Computed values

| Formula | Case | Method | Remark | Lowest single-hop vacancy migration barrier, charge +2 [eV] |
|---|---|---|---|---|
| an O vacancy in amorphous InGaZnO4 (cooled at 270 K/ps) | mean over 4 sites with 1 In + 1 Ga + 1 Zn around the O site | HSE | a learned potential made the glass; not checked against measurements | 0.65 |